First-principles data

Q: What does HSE06-D3(BJ) on r²SCAN+rVV10 geometries give for one F atom on free-standing single-layer 1H-WS2 with an opposite-face S divacancy of minimal separation (remark: barely checked against measurements)?
A: The binding energy at the most stable site (relative to the free atom, positive if bound) is 3.92 eV, the E_ads(½ F2) at the deepest site is -3.16 eV and the lowest-energy-site energy relative to adsorption on the pristine layer is -2.88 eV.

Q: What does RPBE on rescaled r²SCAN geometries give for the Si-N pair (Si on Ru's site and interstitial N) in Ru (P63/mmc) (96-site supercell, 3.39 Å apart, sharing 3 host neighbours, N beside 6 Ru) (remark: not checked against measurements; the interaction reaches far, so further shells and periodic images may matter)?
A: The binding energy (positive for attraction) is 0.126 eV.

Q: What does r²SCAN+rVV10 give for one Zr atom on free-standing monolayer 1H-WS2 with O in place of one S of the upper face (remark: this method missed its lab check; a lower state that displaces an atom of the sheet isn't counted)?
A: The binding energy at the most stable site, relative to the free atom (positive = bound) is 3.34 eV, the energy relative to bulk Zr at its deepest site is 2.62 eV and the energy change from an adatom on the pristine sheet to the most stable site is -1.12 eV.

Q: What does PBEsol on rescaled r²SCAN geometries give for the Mn-O pair (Mn on Cu's site and interstitial O) in Cu (Fm-3m) (108-site supercell, 1.85 Å apart, sharing 3 host neighbours, O beside 3 Cu) (remark: not checked against measurements)?
A: The binding energy (positive for attraction) is 0.195 eV.

Task: estimate the rev-vdW-DF2 on r²SCAN+rVV10 geometries result for Sc/1T-HfS2 monolayer with one upper-face S monovacancy (one Sc atom, no substrate) (remark: the same calculation in r2SCAN+rVV10 missed its lab check; a site away from the opening is lower).
Answer: binding energy at the most stable site, relative to the free atom (positive = bound) 4.21 eV and energy change from an adatom on the pristine sheet to the most stable site 0.20 eV

Q: What does r2SCAN give for the Cu_Ir-N_i pair in Ir (No. 225) (supercell of 108 sites, pair distance 3.20 Å, 2 shared host neighbours, N with 4 neighbouring Ir) (remark: not checked against measurements)?
A: The binding energy (positive for attraction) is 0.090 eV.

Task: estimate the r2SCAN result for the complex of substitutional W_Mo with off-centre F_Mo in Mo (No. 229) (periodic simulation cell of 108 sites) (remark: this method missed its lab check on indium's pairs in Cu and Ag; may include binding to the vacancy beside F).
Answer: E_bind for the most energetically favourable geometry found (positive if bound) 0.008 eV

Q: What does r²SCAN+rVV10 give for isolated Ca atom on substrate-free 1H-MoTe2 single layer with a through-thickness Te divacancy, one Te atom missing from each face at the same lateral site (remark: this method missed its lab check)?
A: The binding energy at the most stable site, relative to the free atom (positive = bound) is 3.43 eV, the energy at the penetration transition state, referenced to the free atom is -2.39 eV, the energy relative to bulk Ca at its deepest site is -1.19 eV, the relative energy of the pass-through transition state (zero: Ca atom in its bulk) is -0.16 eV, the energy change from an adatom on the pristine sheet to the most stable site is -2.03 eV and the energy of the penetration transition state referenced to the adatom on the pristine sheet is -1.00 eV.

Q: What does HSE06+rVV10 on r²SCAN+rVV10 geometries give for one Cs adatom on free-standing 1L 1H-MoS2 with one substitutional Re (Re_Mo) (remark: the same calculation in r2SCAN+rVV10 missed its lab check)?
A: The binding energy at the most stable site, relative to the free atom (positive = bound) is 2.21 eV, the energy at the penetration transition state, referenced to the free atom is 10.46 eV, the energy change from an adatom on the pristine sheet to the most stable site is -0.03 eV and the energy of the penetration transition state referenced to the adatom on the pristine sheet is 12.64 eV.

Task: estimate the r²SCAN+rVV10 result for single aluminum adatom on suspended monolayer PtS2 (1T polytype) without defects (remark: this method missed its lab check; at its deepest site the atom has taken the place of one Pt, which it pushed off).
Answer: binding energy at the most stable site, relative to the free atom (positive = bound) 4.61 eV and energy relative to bulk Al at its deepest site -0.87 eV

Task: estimate the RPBE on rescaled r²SCAN geometries result for the complex of substitutional Ru_Al with off-centre F_Al in Al (No. 225) (108-site cell, d_pair = 4.46 Å, site-to-site distance 4.88 Å, 1 host neighbor in common, CN(F–Al) = 3) (remark: the same calculation in r2SCAN missed its lab check on indium's pairs in Cu and Ag; may include binding to the vacancy beside F; may not be converged with the k-mesh).
Answer: binding energy (positive for attraction) -0.002 eV

Q: What does RPBE on rescaled r²SCAN geometries give for the Ti_Al-H_i pair in RuAl (No. 221) (CsCl structure, 108-atom host supercell) (remark: not checked against measurements)?
A: The E_bind for the most energetically favourable geometry found (positive if bound) is 0.143 eV.

Task: estimate the r²SCAN+rVV10 result for one S atom on free-standing bicrystalline graphene with a 21.8° misorientation (pentagon-heptagon tilt boundary) (remark: barely checked against measurements; a lower site may be missing).
Answer: binding energy at the most stable site (relative to the free atom, positive if bound) 1.02 eV and lowest-energy-site energy relative to adsorption on the pristine layer -0.45 eV

Task: estimate the r2SCAN result for the Ti-N pair (Ti on Al's site and interstitial N) in CuAl2 (I4/mcm) (θ phase structure, 96-site supercell) (remark: not checked against measurements).
Answer: E_bind for the most energetically favourable geometry found (positive if bound) 0.075 eV